When CsTlO$_{2}$ in R$\bar{3}$m (-2.25% biaxial strain in the (0001) plane, other dimensions held) is calculated with r2SCAN+D3(BJ)-ATM (remark: without LO-TO splitting), the maximum zone-center phonon frequency (no LO-TO splitting) is 441 cm^-1. We ran rSCAN on NbSiC in P4/nmm and found that its DOS within ~0.2 eV of E$_{F}$ is 0.460 states/eV per atom.